DFT results

a Si dangling bond (backed by two O and one Si) with added SH near the interface of SiO2 on Si(110), 1.4 Å into the amorphous SiO2 from interface 1
functional: hybrid DFT (HSE06)
remark: one site in one model; the site was built around H, so may be tight; a lower structure may be missing; not checked against measurements
binding energy (positive if bound) relative to a free SH radical (charge 0 before and after): 2.97 eV
binding energy (positive if bound) relative to a free SH radical (Fermi level at the VBM of Si): 2.36 eV
binding energy (positive if bound) relative to a free SH radical (Fermi level at mid-gap of Si): 2.92 eV
binding energy (positive if bound) relative to a free SH radical (Fermi level at the CBM of Si): 2.97 eV

an O vacancy with added SH near the interface of amorphous SiO2 on amorphous InGaZnO4 (model 2), 1.2 Å into the amorphous InGaZnO4 from interface 1
functional: HISS
remark: one site in one model; the passivant doesn't stay bonded at the defect; includes a wider rearrangement of the stack; not checked against measurements
binding energy (positive if bound) relative to a free SH radical (charge +1 before and after): 5.02 eV
binding energy (positive if bound) relative to a free SH radical (Fermi level at the CBM of amorphous InGaZnO4): 4.13 eV